Calculated properties

A15 niobium; mBEEF; electronic DOS in a window of about ±0.2 eV centered on the Fermi energy 1.400 states/eV per atom
orthorhombic Pt₃Pd₂In (Fddd), ε_biax = -3% in the (001) plane; PET-OMAD-S (machine-learned potential); strain-induced change in total energy 24.16 meV per atom; direction-averaged in-plane stress σip (positive for tension) -7.862 GPa
tetragonal K₂NaGeOF₅ (I4mm), +2.25% biaxial (110) strain at constant perpendicular cell length; DFT (PBEsol); hole effective mass (harmonic mean over directions) 2.731 m0; strain-induced change in total energy 2.847 meV per atom; direction-averaged in-plane stress σip (positive for tension) 1.904 GPa
monoclinic Pb₅H₁₀N₂Te₂ (C2/c), pressure: 6 GPa; rVV10; atomic volume 15 Å³/atom
cubic USn (Pm-3m); rVV10; electronic DOS in a window of about ±0.2 eV centered on the Fermi energy 2.280 states/eV per atom; mean Fermi velocity ⟨vF⟩ 1.551 10⁵ m/s; spin polarization near the Fermi level 70.54 %; highest spin moment of any atom 2.670 Bohr magnetons
K2MnCl4Br2 (I4/mmm), +2.4% uniaxial strain along [001], other dimensions held; r2SCAN meta-GGA (remark: doubtful); hole effective mass (harmonic mean over directions) 1.267 m0
rhombohedral ZnPb₃S₃Se (R3m); LAK; calculated smallest valence-to-conduction band gap at the same k-point 1.171 eV
Ca8Ni3Pt (Pm), -1.6% uniaxial strain along [001]; HSE06 hybrid DFT; calculated Eg 0.0 eV
monoclinic Si₂HCl₅ (P2₁/c), pressure: 1 GPa; r²SCAN+D3(BJ)-ATM; hole effective mass (harmonic mean over directions) 2.500 m0
hexagonal V₂Fe₃Co (P6₃/mmc); MACE-MPA-0 (machine-learned potential); modulus of rigidity (Hill average) 62.31 GPa; VRH-averaged elastic modulus E 162.3 GPa; C11 229.6 GPa; C12 79.21 GPa; C13 90.66 GPa; C33 255.1 GPa
BaSrTiS4 (P21/m); MS1 (remark: doubtful: it includes the strain energy of another functional's geometry); E_form -2.0 eV per atom
A15 V₃Pd (Pm-3n), strained +2.25% in shear between [001] and [110]; BEEF-vdW; calculated Eg 0.0 eV; vs experimental value: unstrained V3Pd (A15, Pm-3n): band gap = 0 eV (a metal, no gap)
tetragonal CsLiSn₄Cl₁₀ (I422); DFT (PBEsol); E_form -1.3 eV per atom
tetragonal Ba₄Zr₃Se₁₀ (I4/mmm); r2SCAN meta-GGA; atomic volume 30 Å³/atom
hexagonal La₅ZnPb₃ (P6₃/mcm), ε_biax = +0.8% in the (0001) plane; HSE06 hybrid DFT; electronic DOS in a window of about ±0.4 eV centered on the Fermi energy 0.836 states/eV per atom
hexagonal CsScS₂ (P6₃/mmc); DFT (PBEsol); lowest zone-centre optic mode frequency (negative when imaginary) 50.26 cm^-1